First-principles data

Cu₂HgO₄ [I4₁/amd] / r2SCAN / averaged Cu self-IFC 417 N/m / averaged Hg self-IFC 102 N/m / averaged O self-IFC 214 N/m
ZrW₂O₈ [P2₁3] / r2SCAN / averaged Zr self-IFC 329 N/m / averaged W self-IFC 1037 N/m / averaged O self-IFC 281 N/m
K₃LiSi₄ [Pnma] / r2SCAN / averaged K self-IFC 24 N/m / averaged Li self-IFC 43 N/m / averaged Si self-IFC 128 N/m
alpha-BaZrF₆ / r2SCAN / averaged Ba self-IFC 89 N/m / averaged Zr self-IFC 469 N/m / averaged F self-IFC 118 N/m
SmPS₄ [I4₁/acd] / r2SCAN / averaged Sm self-IFC 109 N/m / averaged P self-IFC 394 N/m / averaged S self-IFC 153 N/m
modified-fluorite RuO₂ / r2SCAN / averaged Ru self-IFC 454 N/m / averaged O self-IFC 254 N/m
monoclinic InNbO₄ / r2SCAN / averaged In self-IFC 248 N/m / averaged Nb self-IFC 492 N/m / averaged O self-IFC 218 N/m
Gd₇O₁₂ [R-3] / r2SCAN / averaged Gd self-IFC 170 N/m / averaged O self-IFC 120 N/m
WP₃O₉ [Cc] / r²SCAN+U / averaged W self-IFC 409 N/m / averaged P self-IFC 1044 N/m / averaged O self-IFC 408 N/m
SrSc₂S₄ [Pnma] / r2SCAN / averaged Sr self-IFC 79 N/m / averaged Sc self-IFC 130 N/m / averaged S self-IFC 111 N/m
RuP₃O₉ [P-1] / r2SCAN / averaged Ru self-IFC 485 N/m / averaged P self-IFC 997 N/m / averaged O self-IFC 394 N/m
Ca3CuIrO6 [C2/c] / r2SCAN / averaged Ca self-IFC 111 N/m / averaged Cu self-IFC 213 N/m / averaged Ir self-IFC 652 N/m / averaged O self-IFC 174 N/m
NASICON-type Ti₂(PO₄)₃ / r2SCAN / averaged Ti self-IFC 221 N/m / averaged P self-IFC 821 N/m / averaged O self-IFC 326 N/m
Li₆WN₄ [P4₂/nmc] / r2SCAN / averaged Li self-IFC 81 N/m / averaged W self-IFC 825 N/m / averaged N self-IFC 260 N/m
CrAsO₄ [Imma] / r²SCAN+U / averaged Cr self-IFC 365 N/m / averaged As self-IFC 757 N/m / averaged O self-IFC 289 N/m
BaFe₂P₂ [I4/mmm] / r2SCAN / averaged Ba self-IFC 60 N/m / averaged Fe self-IFC 164 N/m / averaged P self-IFC 148 N/m
Co₂(AsO₄)Cl [P2₁/m] / r²SCAN+U / averaged Co self-IFC 160 N/m / averaged As self-IFC 760 N/m / averaged O self-IFC 262 N/m / averaged Cl self-IFC 87 N/m
Ag₂Cr₂O₇ [C2/m] / r2SCAN / averaged Ag self-IFC 63 N/m / averaged Cr self-IFC 894 N/m / averaged O self-IFC 246 N/m
α-BiB3O6 [C2] / r2SCAN / averaged Bi self-IFC 242 N/m / averaged B self-IFC 600 N/m / averaged O self-IFC 404 N/m
Ni₂GaO₄ [Fd-3m] / r²SCAN+U / averaged Ni self-IFC 279 N/m / averaged Ga self-IFC 281 N/m / averaged O self-IFC 183 N/m
SrMn(PO₄)₂ [P-3] / r²SCAN+U / averaged Sr self-IFC 58 N/m / averaged Mn self-IFC 505 N/m / averaged P self-IFC 965 N/m / averaged O self-IFC 346 N/m
LiSi₂B [P4₂/nmc] / r2SCAN / averaged Li self-IFC 43 N/m / averaged Si self-IFC 215 N/m / averaged B self-IFC 240 N/m
tetragonal Ba2YCu3O6 [P4/mmm] / r2SCAN / averaged Ba self-IFC 93 N/m / averaged Y self-IFC 172 N/m / averaged Cu self-IFC 221 N/m / averaged O self-IFC 147 N/m
Ba₂Ag₂NpS₅ [C2/m] / r²SCAN+rVV10 / averaged Ag self-IFC 61 N/m / averaged Ba self-IFC 72 N/m / averaged Np self-IFC 184 N/m / averaged S self-IFC 98 N/m
Ba4PtTi2O10 [Cmce] / r2SCAN / averaged Ba self-IFC 96 N/m / averaged Pt self-IFC 671 N/m / averaged Ti self-IFC 384 N/m / averaged O self-IFC 174 N/m
La₂ReO₅ [I4/m] / r2SCAN / averaged La self-IFC 173 N/m / averaged Re self-IFC 653 N/m / averaged O self-IFC 171 N/m
CaNi₂Si [P6₃/mmc] / r2SCAN / averaged Ca self-IFC 61 N/m / averaged Ni self-IFC 151 N/m / averaged Si self-IFC 154 N/m
MnV₄O₁₂ [C2] / r²SCAN+U / averaged Mn self-IFC 393 N/m / averaged V self-IFC 719 N/m / averaged O self-IFC 257 N/m
Ba₃Rh(CN)₃ [P6₃/m] / r2SCAN / averaged Ba self-IFC 74 N/m / averaged Rh self-IFC 349 N/m / averaged C self-IFC 526 N/m / averaged N self-IFC 421 N/m
NaLi₂AcBi₂ [P-3m1] / r²SCAN+rVV10 / averaged Na self-IFC 32 N/m / averaged Li self-IFC 34 N/m / averaged Ac self-IFC 77 N/m / averaged Bi self-IFC 71 N/m
half-Heusler MgAuSn [F-43m] / r2SCAN / averaged Mg self-IFC 62 N/m / averaged Au self-IFC 103 N/m / averaged Sn self-IFC 106 N/m
Mn₂Os(CN)₆ [P-31m] / r2SCAN / averaged Mn self-IFC 97 N/m / averaged Os self-IFC 632 N/m / averaged C self-IFC 696 N/m / averaged N self-IFC 592 N/m